cubic gadolinium(III) oxide
functional: r2SCAN meta-GGA
nearest neighbours (Gd–O): 2.29 Å

Hf₄Ba₅S₁₃ (space group I4/mmm)
functional: r2SCAN+rVV10
nearest neighbours (Hf–S): 2.48 Å
nearest neighbours (Ba–S): 3.10 Å

antiperovskite La3AlN (space group Pm-3m)
functional: r2SCAN+rVV10
nearest neighbours (La–N): 2.54 Å
nearest neighbours (La–Al): 3.59 Å

1T-TaSe2 (space group P-3m1)
functional: r2SCAN+rVV10
nearest neighbours (Ta–Se): 2.59 Å

BaGdCo2O5 (space group P4/mmm)
functional: r2SCAN+U
nearest neighbours (Co–O): 1.97 Å
nearest neighbours (Gd–O): 2.42 Å
nearest neighbours (Ba–O): 2.75 Å

La-4310 (space group Cmce)
functional: r2SCAN+U
nearest neighbours (Ni–O): 1.92 Å
nearest neighbours (La–O): 2.38 Å

alpha-LaS2 (space group P21/c)
functional: r2SCAN meta-GGA
nearest neighbours (S–S): 2.12 Å
nearest neighbours (La–S): 2.89 Å

Ba(O2)3 (space group C2/c)
functional: r2SCAN meta-GGA
nearest neighbours (O–O): 1.26 Å
nearest neighbours (Ba–O): 2.67 Å

stannous oxide (space group Cmce)
functional: r2SCAN+rVV10
nearest neighbours (Sn–O): 2.14 Å

Zr3O3N2 (space group Cm)
functional: r2SCAN meta-GGA
nearest neighbours (Zr–O): 2.00 Å
nearest neighbours (Zr–N): 2.12 Å

Ba2ZnB6O12 (space group P-1)
functional: r2SCAN meta-GGA
nearest neighbours (B–O): 1.32 Å
nearest neighbours (Zn–O): 1.88 Å
nearest neighbours (Ba–O): 2.67 Å

TeI₃Cl (space group Pmn2₁)
functional: r2SCAN+rVV10
nearest neighbours (Te–Cl): 2.42 Å
nearest neighbours (Te–I): 2.79 Å

TaO₂At (space group Cmcm)
functional: r2SCAN+rVV10
nearest neighbours (Ta–O): 1.93 Å
nearest neighbours (Ta–At): 3.04 Å

SnZrSe₃S (space group Pmn2₁)
functional: r2SCAN+rVV10
nearest neighbours (Zr–S): 2.54 Å
nearest neighbours (Sn–S): 2.62 Å
nearest neighbours (Sn–Se): 2.67 Å
nearest neighbours (Zr–Se): 2.67 Å

rock-salt chromium mononitride
functional: r2SCAN meta-GGA
nearest neighbours (Cr–N): 2.07 Å

BaAl₂O₇B₂ (space group R32)
functional: r2SCAN meta-GGA
nearest neighbours (B–O): 1.37 Å
nearest neighbours (Al–O): 1.68 Å
nearest neighbours (Ba–O): 2.75 Å